Simulation summary

Q: What does r²SCAN+U+rVV10 give for CH₁₀Cl₃MnNO₂ [P2₁/c]?
A: The elastic stiffness constant C11 is 26.2 GPa, the elastic stiffness constant C12 is 13.1 GPa, the elastic stiffness constant C13 is 13.8 GPa, the elastic stiffness constant C22 is 52.3 GPa, the elastic stiffness constant C23 is 15.4 GPa and the elastic stiffness constant C33 is 31.2 GPa.

Q: What does r²SCAN+U give for KFeGaF₆ [C2/c]?
A: The depth of the other spin channel's band edge below the valence band maximum is 1.92 eV and the opposite-spin CBM relative to the overall CBM is 0.12 eV.

Task: estimate the r2SCAN result for CaLaY₄ [C2/m].
Answer: partial DOS of Ca 3d states at EF per eV and Ca atom 0.44, partial DOS of La 5d states at EF per eV and La atom 0.98, partial DOS of La 4f states at EF per eV and La atom 0.089 and partial DOS of Y 4d states at EF per eV and Y atom 0.86

Q: What does r²SCAN+rVV10 give for Cs₂AgPuBr₆ [P3̄m1]?
A: The net magnetization is 0.5 μB per atom.

Task: estimate the r2SCAN result for V₅Mo₄ [I4/mmm] (remark: metallic, and in good metals electrons carry most of the heat).
Answer: Pugh's ductility index (B/G) 4.20, longitudinal sound velocity 6.02 km s⁻¹, shear wave velocity 2.56 km s⁻¹, Debye-averaged speed of sound 2.89 km s⁻¹, θD 356 K and κ_min 1.1 W/mK

Task: estimate the r2SCAN result for RhPtAl [Pnma].
Answer: B0 226 GPa

Task: estimate the r²SCAN+rVV10 result for TaSbS4 [P2/m] (remark: metallic, and in good metals electrons carry most of the heat).
Answer: Pugh's ductility index (B/G) 1.59, longitudinal sound velocity 3.50 km s⁻¹, shear wave velocity 2.04 km s⁻¹, Debye-averaged speed of sound 2.27 km s⁻¹, θD 237 K and κ_min 0.52 W/mK

Q: What does r2SCAN give for TaNb₂Fe [I4/mmm]?
A: The Ta 5d electron count per atom (filled states) is 4.0, the tantalum 5d band centre (filled states only, Fermi level at zero) is -2.14 eV, the Nb 4d electron count per atom (filled states) is 4.3, the niobium 4d band centre (filled states only, Fermi level at zero) is -2.04 eV, the Fe 3d electron count per atom (filled states) is 6.8 and the iron 3d band centre (filled states only, Fermi level at zero) is -2.22 eV.